{"compound": "Ba3Zr2SnO9", "space_group": "Cmmm", "method": "DFT-PBE", "ρ_calc [g/cc]": 6.363, "mean nearest-neighbour distance [Å]": 2.270, "lattice constant a [Å]": 5.942, "cell length b [Å]": 17.82, "c lattice constant [Å]": 4.224, "mean bond length between the Zr site and its 6 nearest neighbours [Å]": 2.109}
{"compound": "InAlAsSb", "space_group": "P-4m2", "method": "DFT-PBEsol", "wavenumber of the lowest-lying optical phonon at the Brillouin zone centre (negative if imaginary) [cm-1]": 39.63}
{"compound": "CSi2N4", "space_group": "P21/m", "method": "PBE0@PBE", "calculated minimum direct band gap [eV]": 4.695}
{"compound": "PtPdGeSi", "space_group": "Pm", "method": "r²SCAN+rVV10", "remark": "doubtful: it includes the strain energy of another functional's geometry", "enthalpy of formation [eV atom⁻¹]": -0.54}